Computed values

crystal & space group & method & result \\
\hline
AgCu5 & P4/mmm & WC & compression modulus 171 GPa \\
InPd$_4$Au & P3m1, No. 156 & r2SCAN meta-GGA & ρ$_{calc}$ 12.44 g/cm³; ⟨d$_{NN}$⟩ 2.753 Å; unit-cell edge length a 2.930 Å; unit-cell edge length c 13.24 Å; average distance from the Pd site to its 12 nearest neighbors 2.855 Å \\